Calculated properties

[DFT-r2SCAN] TiMo₆ (R-3m, #166), lattice parameters set to VMo₆ values: DOS within ~0.2 eV of E_F = 0.469 states/eV per atom
[DFT-PBEsol] Mg2YFe2 (I4/mmm): average volume per atom = 18.6 A^3/atom
[DFT-r2SCAN] SrZnSn (P6₃/mmc, #194): density ρ = 5.331 g/cm³, avg. NN distance r_NN = 2.946 Å, lattice parameter along the a axis = 4.608 Å, length of lattice vector c = 9.205 Å, mean Zn-site bond distance (CN = 10) = 3.369 Å
[WC] BeCdO2 (I-42d): computed energy band gap = 1.38 eV
[DFT-r2SCAN] BaBi₂S₄ (Cmcm, #63) (remark: doubtful): reciprocal of the direction-averaged inverse hole effective mass = 0.448 m_e
[DFT (LDA)] CsNa₂Au₃ (P4/mmm, #123) (remark: doubtful: it includes the strain energy of another functional's geometry): heat of formation = -0.15 eV atom⁻¹
[DFT-r2SCAN] CdAg2SnS4 (I-4): lowest zone-center optical phonon frequency (negative if imaginary) = 28.59 1/cm
[PBEsol+SOC] MgLu₃O (Pm-3m, #221): DOS within ~0.4 eV of E_F = 0.664 states/eV per atom
[MACE-MPA-0 (machine-learned potential)] TaRuPt4 (F-43m), on the lattice of TaRuNi4 (remark: without LO-TO splitting): maximum zone-center phonon frequency (no LO-TO splitting) = 482 1/cm
[DFT-r2SCAN] HfNb₄ (C2/m, #12) (remark: without LO-TO splitting): maximum zone-center phonon frequency (no LO-TO splitting) = 173 1/cm
[MACE-MPA-0 (machine-learned potential)] Ga₂SbB₂P₅ (Cm, #8), lattice parameters set to Ga₂AlB₂P₅ values: lowest zone-center optical phonon frequency (negative if imaginary) = 41.24 1/cm
[BEEF-vdW] TiCr3N4 (Pm-3m) (remark: not the ground state): DOS within ~0.4 eV of E_F = 0.502 states/eV per atom, spin polarization near the Fermi level = 39.91 %, isotropic shear modulus μ (Hill approximation) = 162.9 GPa, Young's modulus (Voigt–Reuss–Hill average) = 396.1 GPa, ω_max(Γ) of the simulation cell = 496.6 1/cm, highest spin moment of any atom = 2.577 Bohr magnetons